Simulation summary

r2SCAN meta-GGA predicts that Ge substituting for Al (site 2 of 3) in GaAlAs2 (P3m1) (8.33% Ge) (remark: doubtful: the moment doesn't fit the electron count, so bands are partly filled on this k-mesh) has a net spin moment of the cell of 0.556 μB and a largest spin moment on one atom of 0.088 μB. PET-OMat-S (machine-learned potential) gives a sheet of Sn3GeTe2S2Se4 (remark: doubtful: the cell and its end members may not have kept one structure) an energy of mixing from Sn3GeS4Se4 and Sn3GeTe4Se4 as such sheets of 3.915 meV/atom. DFT-LDA predicts that ordered Sc0.4In0.2Ga0.4N (No. 44) has a formation energy of -1.24 eV per atom. r2SCAN meta-GGA predicts that PdNiGeSi(010) surface (No. 26) (5.9 Å thick) has a density of states within about 0.2 eV of the Fermi level of 0.490 states/eV per atom.